First-principles data

TASK predicts that an O vacancy with added N near the interface of amorphous SiO2 on β-Ga2O3(-201) (1.0 Å into the β-Ga2O3 from interface 1) (remark: one site in one model; shallow levels aren't counted; the passivant doesn't stay bonded at the defect; includes a wider rearrangement of the stack; a more oxidized form may be more stable) has an equilibrium charge state for EF at EV of β-Ga2O3 of 5 e and a stable charge state q for EF at conduction-band minimum of β-Ga2O3 of -1 e.